HfSTe, atomically thin sheet; DFT-PBE (remark: doubtful); electron work function: 4.69 eV
L12 ZrIr$_{3}$(111) slab (space group Pm$\bar{3}$m), 6.9 Å thick film; DFT (LDA); electron work function: 4.85 eV
monoclinic Rh$_{2}$CoNi$_{2}$Al$_{5}$(100) slab (space group C2/m), 5.9 Å thick film; DFT-PBEsol; electron work function: 4.26 eV
tetragonal BaRu$_{2}$P$_{2}$(101) slab (space group I4/mmm), 11.4 Å thick film; DFT-PBEsol; electron work function: 4.31 eV